Calculations on an O atom (neighbours Ga at 1.86 Å (which has 4 O), In at 2.09 Å (5 O), In at 2.12 Å (6 O)) in a-In-Ga-O (cation ratio In:Ga = 1:1) (non-defective cell, melt-quench realization 8, spectrum broadened by 1 eV, photon energies calibrated using the experimental ZnO peak) with r2SCAN with half a core hole (remark: not checked against measurements; a learned potential made the glass) yield a peak cross-section of the O K-edge absorption (1st of 4 peaks) of 0.92 Mb, a peak cross-section of the O K-edge absorption (2nd of 4 peaks) of 1.14 Mb, a peak cross-section of the O K-edge absorption (3rd of 4 peaks) of 0.65 Mb and a peak cross-section of the O K-edge absorption (4th of 4 peaks) of 0.39 Mb.

With r2SCAN with a full core hole, we obtain for an O atom (neighbours Ga at 1.87 Å (which has 5 O), Ga at 1.90 Å (4 O), Ga at 1.93 Å (5 O)) in non-crystalline Ga2O3 (non-defective cell, melt-quench realization 8, spectrum broadened by 1 eV, photon energies calibrated using the experimental ZnO peak) (remark: not checked against measurements; a learned potential made the glass) a peak cross-section of the O K-edge absorption (1st of 5 peaks) of 1.28 Mb, a peak cross-section of the O K-edge absorption (2nd of 5 peaks) of 0.61 Mb, a peak cross-section of the O K-edge absorption (3rd of 5 peaks) of 0.61 Mb, a peak cross-section of the O K-edge absorption (4th of 5 peaks) of 0.57 Mb and a peak cross-section of the O K-edge absorption (5th of 5 peaks) of 0.42 Mb.

Calculations on an O atom (neighbours Ga at 1.85 Å (which has 4 O), Ga at 1.93 Å (5 O), In at 2.17 Å (6 O)) in amorphous mixed oxide of indium, gallium and zinc in the atomic proportions 3:2:1 (non-defective cell, melt-quench realization 7, spectrum broadened by 1 eV, photon energies calibrated using the experimental ZnO peak) with r2SCAN with half a core hole (remark: not checked against measurements; a learned potential made the glass) yield a peak cross-section of the O K-edge absorption (1st of 3 peaks) of 1.14 Mb, a peak cross-section of the O K-edge absorption (2nd of 3 peaks) of 1.11 Mb and a peak cross-section of the O K-edge absorption (3rd of 3 peaks) of 0.79 Mb.

With r2SCAN with a full core hole, we obtain for an O atom (neighbours Ga at 1.85 Å (which has 4 O), Ga at 1.90 Å (5 O), In at 2.12 Å (6 O); 3.77 Å from the defect) at an O vacancy (charge +2; the missing O was bonded to 2 Ga and 1 Zn; nearest metals Zn at 2.0 Å, Ga at 2.4 Å, Ga at 3.0 Å, Zn at 3.5 Å and In at 3.6 Å) in amorphous mixed oxide of indium, gallium and zinc in the atomic proportions 1:4:1 (1 eV broadening, energies calibrated against the measured ZnO peak) (remark: not checked against measurements; a learned potential made the glass) a peak cross-section of the O K-edge absorption (1st of 2 peaks) of 1.10 Mb and a peak cross-section of the O K-edge absorption (2nd of 2 peaks) of 0.95 Mb.